Simulation summary

When SnRhIr (space group #62) is calculated with HSE, the theoretical band gap is 0.00 eV. We ran PBEsol+DMFT on Ti2MgO4 (space group #63) and found that its theoretical band gap is 0.00 eV. When a (1 1 0)-oriented surface of AlAgAu2 (space group #123) (8.7 Å thick film) is calculated with HISS, the theoretical band gap is 0.00 eV. We ran HISS on a (0 0 1)-oriented surface of AgBS2 (space group #4) (14.2 Å thick film) and found that its theoretical band gap is 2.50 eV. When Ba4In2Te3Se5 (space group P1) is calculated with TASK, the theoretical band gap is 0.00 eV. We ran r²SCAN on the (101) surface of Sc5Ni4Zn (space group P4/mmm) (12.4 Å film) and found that its theoretical band gap is 0.00 eV. We ran HSE on a (10-11)-oriented surface of Eu2O2S (space group #164) (8.9 Å thick film) (remark: doubtful) and found that its theoretical band gap is 0.66 eV. When a (1 0 0)-oriented surface of Co5Fe2Ge (space group #55) (12.2 Å thick film) is calculated with HISS, the theoretical band gap is 0.00 eV. We ran r²SCAN+rVV10 on RhMnCl6 (space group #5) and found that its theoretical band gap is 0.20 eV. We ran MGGAC on an ultrathin sheet of Bi2ScSbTe6 (space group #6) (1-layer) and found that its theoretical band gap is 1.28 eV. We ran r²SCAN+D3(BJ) on an ultrathin sheet of BiSbSeTe2 (space group #8) (number of layers: 2) and found that its theoretical band gap is 0.62 eV. When a (0 1 0)-oriented surface of CuGeNO (space group #26) (13.5 Å thick film) is calculated with HSE, the theoretical band gap is 2.05 eV. We ran r²SCANh on MnNa2Br2Cl2 (space group #25) and found that its theoretical band gap is 4.49 eV. We ran r²SCAN on ZnCuRbS2 (space group #67) and found that its theoretical band gap is 2.48 eV. When Ca2PdH4 (space group I4/mmm) is calculated with GGA-PBEsol, the theoretical band gap is 0.38 eV. We ran HSE on Cu4Ca2SiAs3 (space group #115) and found that its theoretical band gap is 0.00 eV.